Calculations on Ni₂Ag₃Al₃ (P4mm) (at the lattice parameters of Ni₂Cu₃Al₃) with DFT (PBE) yield an electronic density of states near the Fermi level (within about 0.2 eV) of 0.301 states/eV per atom.
Calculations on Ru₂NiCo (R3̄m) with DFT (PBEsol) yield an electronic density of states near the Fermi level (within about 0.2 eV) of 1.284 states/eV per atom, an average Fermi velocity of 3.491 10⁵ m/s, a spin polarisation near the Fermi level of -4.29 %, a free-carrier plasma energy averaged over all directions of 7.183 eV, an ab-plane unscreened plasma frequency of 7.829 eV and a free-carrier plasma energy in the c direction of 5.676 eV.
Calculations on SiGe (I4̄m2) with DFT (PBEsol) yield an electronic density of states near the Fermi level (within about 0.2 eV) of 0.363 states/eV per atom.
With DFT (PBE), we obtain for PtNiSi₂ (Pmn2₁) an electronic density of states near the Fermi level (within about 0.2 eV) of 0.268 states/eV per atom.
Calculations on TaVS5 (I4mm) (at 2 GPa) with DFT (PBEsol) yield an electronic density of states near the Fermi level (within about 0.2 eV) of 0.545 states/eV per atom.
Calculations on MnTe (P6₃/mmc) (-1.2% (0001) biaxial strain) with DFT-LDA yield an electronic density of states near the Fermi level (within about 0.2 eV) of 1.222 states/eV per atom, an average Fermi velocity of 2.329 10⁵ m/s, a spin polarisation near the Fermi level of -29.95 %, a largest atomic spin magnetic moment of 1.498 Bohr magnetons, an energy difference ΔE with respect to the unstrained lattice of 3.405 meV per atom and an average of the two in-plane principal stresses (tension taken as positive) of -2.339 GPa. As measured, unstrained MnTe (NiAs type, P63/mmc) has an ordered moment of 5 μB (for Mn).
With DFT (PBEsol), we obtain for Hf₂Au (I4/mmm) (uniaxial [100] strain of -2.25%, laterally clamped) an electronic density of states near the Fermi level (within about 0.2 eV) of 0.350 states/eV per atom, an average Fermi velocity of 5.171 10⁵ m/s, an energy difference ΔE with respect to the unstrained lattice of 7.232 meV per atom and a uniaxial stress (tension positive) of -5.357 GPa.
With PBE+D3(BJ), we obtain for P2CO5 (Imm2) an electronic density of states near the Fermi level (within about 0.2 eV) of 0.184 states/eV per atom.
Calculations on KMg₇ (P6̄m2) with DFT (PBEsol) yield an electronic density of states near the Fermi level (within about 0.2 eV) of 0.481 states/eV per atom.
With PBE+D3(BJ), we obtain for B₄N₃As (Pmm2) (+0.5% (100) biaxial strain) an electronic density of states near the Fermi level (within about 0.2 eV) of 0.049 states/eV per atom.
With DFT-LDA, we obtain for a nanosheet of TaWS₄ (biaxially strained in plane by -1.5%) an electronic density of states near the Fermi level (within about 0.2 eV) of 0.459 states/eV per atom, an energy difference ΔE with respect to the unstrained lattice of 7.712 meV per atom and an average in-plane stress (tensile positive) of -2.734 N/m.
With rev-vdW-DF2, we obtain for Hf₂ZrSe₄Te₂ (P3m1) (+2% (0001) biaxial strain) an electronic density of states near the Fermi level (within about 0.2 eV) of 0.215 states/eV per atom, an energy difference ΔE with respect to the unstrained lattice of 7.650 meV per atom and an average of the two in-plane principal stresses (tension taken as positive) of 2.174 GPa.
Calculations on CrSb (P6₃/mmc) (at the lattice parameters of CrAs) with r2SCAN meta-GGA yield an electronic density of states near the Fermi level (within about 0.2 eV) of 0.442 states/eV per atom, a spin polarisation near the Fermi level of 11.61 % and a largest atomic spin magnetic moment of 2.485 Bohr magnetons. When unstrained CrSb (B8_1 (NiAs type), P63/mmc) is measured, the ordered moment is 2.7 μB (for Cr, given as 2S, below Neel point, neutron diffraction).
With r2SCAN meta-GGA, we obtain for RuCoNiGe₆ (P3m1) an electronic density of states near the Fermi level (within about 0.2 eV) of 0.407 states/eV per atom.
Calculations on Heusler ZnCo₂Ge (at the lattice parameters of FeCo₂Ge) with DFT (PBE) yield an electronic density of states near the Fermi level (within about 0.2 eV) of 0.643 states/eV per atom, an average Fermi velocity of 2.821 10⁵ m/s, a spin polarisation near the Fermi level of 38.88 % and a largest atomic spin magnetic moment of 0.201 Bohr magnetons.
Calculations on Hf₃Ru₃BiAs₂ (P3) with LAK yield an electronic density of states near the Fermi level (within about 0.2 eV) of 0.422 states/eV per atom.
Calculations on a nanosheet of Hf₂TaSe₆ (biaxially strained in plane by +3.2%) with DFT-LDA yield an electronic density of states near the Fermi level (within about 0.2 eV) of 0.400 states/eV per atom.
Calculations on infinite-layer CaCoO₂ (P4/mmm) (uniaxial [100] strain of +2%, laterally clamped) with DFT (PBEsol) yield an electronic density of states near the Fermi level (within about 0.2 eV) of 0.734 states/eV per atom, an average Fermi velocity of 2.832 10⁵ m/s, a spin polarisation near the Fermi level of -76.61 %, a largest atomic spin magnetic moment of 1.839 Bohr magnetons, an energy difference ΔE with respect to the unstrained lattice of 3.719 meV per atom and a uniaxial stress (tension positive) of 5.036 GPa.
With DFT (PBE), we obtain for W₃Ag (P2/m) (7.5 GPa) an electronic density of states near the Fermi level (within about 0.2 eV) of 0.639 states/eV per atom.
With PBE+D3(BJ), we obtain for BaZn₂Sn₂ (P4/nmm) (+2% (001) biaxial strain) (remark: doubtful) an electronic density of states near the Fermi level (within about 0.2 eV) of 0.323 states/eV per atom.
Calculations on a nanosheet of NbWS₄ (biaxially strained in plane by +3%) with DFT (PBE) yield an electronic density of states near the Fermi level (within about 0.2 eV) of 0.409 states/eV per atom, an energy difference ΔE with respect to the unstrained lattice of 25.44 meV per atom and an average in-plane stress (tensile positive) of 4.165 N/m.
With optB88-vdW, we obtain for NbSi₄C₅ (P3m1) an electronic density of states near the Fermi level (within about 0.2 eV) of 0.234 states/eV per atom.
With PBE+D3(BJ), we obtain for PtSeTe (P3m1) an electronic density of states near the Fermi level (within about 0.2 eV) of 0.340 states/eV per atom and an average Fermi velocity of 5.410 10⁵ m/s.
Calculations on W₂CSi (R3̄m) (3 GPa) with r2SCAN meta-GGA yield an electronic density of states near the Fermi level (within about 0.2 eV) of 0.498 states/eV per atom and an average Fermi velocity of 5.327 10⁵ m/s.